DFT results

O hopping along Si⁰-Si²⁺-O at a Si(001)/SiO2 interface, model B (entry 20: Si-Si 2.36 Å, Si-O-Si 142°) with charge +1 / PET-MAD (a learned potential) / site energy difference (final site minus initial site): 5.74 eV / migration barrier: 6.06 eV
B hopping along Si³⁺-O-Si⁴⁺ at a rough Si(001)/SiO2 interface (across 28: Si-O-Si 163°) at +0.4% strain / PET-MAD (a learned potential) / site energy difference (final site minus initial site): 0.342 eV / migration barrier: 2.28 eV
Ge hopping along O-Si⁴⁺-O in amorphous SiO2, model G (around 77: Si-O-Si 133° and 142°) / PET-MAD (a learned potential) / site energy difference (final site minus initial site): 0.299 eV / migration barrier: 1.79 eV
aluminum diffusion step along an O-Si⁴⁺-O unit in -4.0%-strained amorphous SiO₂ (structure A, around site 79, 137° and 138° Si-O-Si bridges) / r2SCAN (VASP, on a learned potential's structure) / site energy difference (final site minus initial site): 0.512 eV / migration barrier: 1.62 eV
Ga migrating along the Si⁰–Si³⁺–O path at the Si(110)/SiO₂ interface (model A, entry 34, Si–Si distance 2.42 Å, Si–O–Si angle 143°) under -1.2% strain / PET-MAD (a learned potential) / site energy difference (final site minus initial site): 1.08 eV / migration barrier: 1.87 eV
H hopping along O-Al(for Si⁴⁺)-S(for O) in amorphous SiO2, model A (around 12: Si-O-Si 123° and 154°) / PET-MAD (a learned potential) / site energy difference (final site minus initial site): 0.191 eV / migration barrier: 0.792 eV
Tl diffusion via the O-Sc-O path around site 3 in SiO₂/Si(110) interface model C (Sc on a Si⁴⁺ site, Si-O-Si bond angles of 123° and 161°) / PET-MAD (a learned potential) / site energy difference (final site minus initial site): 1.19 eV / migration barrier: 3.33 eV
C migration along the CH₂–Si⁴⁺–CH₂ path (each CH₂ replacing O) at the Si(110)/SiO₂ interface (model D, around site 25, Si–O–Si angles of 141° and 127°) / PET-MAD (a learned potential) / site energy difference (final site minus initial site): 0.853 eV / migration barrier: 3.98 eV
Ge migration along the NH–Si⁴⁺–O path (NH replacing O) at the Si(001)/SiO₂ interface (model A, around site 28, Si–O–Si angles of 148° and 148°) / PET-MAD (a learned potential) / site energy difference (final site minus initial site): -0.842 eV / migration barrier: 0.345 eV
antimony diffusing via Si⁰–Si³⁺–O at the SiO₂/Si(001) interface (model A, entry 1, Si–Si bond length 2.39 Å, Si–O–Si bond angle 118°) / PET-MAD (a learned potential) / site energy difference (final site minus initial site): 0.559 eV / migration barrier: 0.838 eV
sulfur diffusion via the O–Si⁴⁺–O path around site 21 (∠Si–O–Si = 150° and 141°) in model B of the +6.0%-strained Si(001)/SiO₂ interface / PET-MAD (a learned potential) / site energy difference (final site minus initial site): -0.539 eV / migration barrier: 1.50 eV
C hopping along Si³⁺-C(for O)-Si³⁺ at a Si(110)/SiO2 interface, model H (across 38: Si-O-Si 162°) / PET-MAD (a learned potential) / site energy difference (final site minus initial site): 0.994 eV / migration barrier: 1.14 eV
P diffusion along Si⁴⁺–O–Si⁴⁺ in a-SiO₂ (model A, crossing 2, ∠Si–O–Si = 123°) / PET-MAD (a learned potential) / site energy difference (final site minus initial site): -0.0403 eV / migration barrier: 1.23 eV
C migration along the NH–Si⁴⁺–O path (NH replacing O) at the Si(001)/SiO₂ interface (model A, around site 25, Si–O–Si angles of 148° and 114°) / r2SCAN (CP2K, on a learned potential's structure) / site energy difference (final site minus initial site): 1.74 eV / migration barrier: 3.83 eV
N hopping along Si¹⁺-B(for O)-Si³⁺ at a Si(001)/SiO2 interface, model B (across 31: Si-O-Si 167°) at +7.0% strain / HSE06 (CP2K, on relaxed structures) / site energy difference (final site minus initial site): -0.767 eV / migration barrier: 2.64 eV
Al migration along Si²⁺–O–Ge (Ge on the Si⁴⁺ site) at the Si(001)/SiO₂ interface (model B, across 21, Si–O–Si bond angle 150°) / PET-MAD (a learned potential) / site energy difference (final site minus initial site): -0.826 eV / migration barrier: 0.547 eV
Si(001)/SiO₂ interface (model A, ε = +0.7%) with Si hopping via O-Si⁴⁺-O around site 32 (θ(Si-O-Si) = 167°, 165°) / PET-MAD (a learned potential) / site energy difference (final site minus initial site): 0.268 eV / migration barrier: 0.647 eV
Mg diffusion jump via O-Sn-O, with Sn occupying the Si⁴⁺ site, in SiO₂/Si(110) interface model B (around site 23, ∠Si-O-Si = 139° and 128°) / PET-MAD (a learned potential) / site energy difference (final site minus initial site): 2.18 eV / migration barrier: 2.77 eV
Tl diffusion via the O–Si⁴⁺–O path around site 30 (∠Si–O–Si = 161° and 154°) in Si(001)/SiO₂ interface model A at a strain of +5.5% / PET-MAD (a learned potential) / site energy difference (final site minus initial site): 0.0594 eV / migration barrier: 0.25 eV
Zn migration along Si⁴⁺-O-Si⁴⁺ in amorphous SiO₂ (model B, across site 33, Si-O-Si angle 140°) under +7.0% strain / PET-MAD (a learned potential) / site energy difference (final site minus initial site): 0.0815 eV / migration barrier: 2.28 eV
Li hopping along O-Si⁴⁺-O at a Si(110)/SiO2 interface, model H (around 5: Si-O-Si 114° and 134°) / HSE / site energy difference (final site minus initial site): -0.0299 eV / migration barrier: 0.214 eV
C migration along the NH–Ge–NH path (each NH replacing O, Ge replacing Si⁴⁺) at the Si(001)/SiO₂ interface under -3.0% strain (model A, around site 4, Si–O–Si angles of 126° and 162°) / PET-MAD (a learned potential) / site energy difference (final site minus initial site): 1.63 eV / migration barrier: 3.38 eV
Be diffusion jump via O-Ge-O, with Ge occupying the Si⁴⁺ site, in SiO₂/Si(110) interface model B (around site 8, ∠Si-O-Si = 129° and 139°) / PET-MAD (a learned potential) / site energy difference (final site minus initial site): 0.189 eV / migration barrier: 1.23 eV
Tl diffusion via the O-Al-O path around site 30 in thick SiO₂/Si(001) interface model C (Al on a Si⁴⁺ site, Si-O-Si bond angles of 162° and 138°) / PET-MAD (a learned potential) / site energy difference (final site minus initial site): 2.45 eV / migration barrier: 4.55 eV